Simulation summary

Task: estimate the r²SCAN+D3(BJ) result for monoclinic As7 P1 Te6 [Pm] (remark: doubtful: it includes the strain energy of another functional's geometry).
Answer: mixing energy relative to Te3As4 and Te3P4 in the R-3m structure -0.329 meV per atom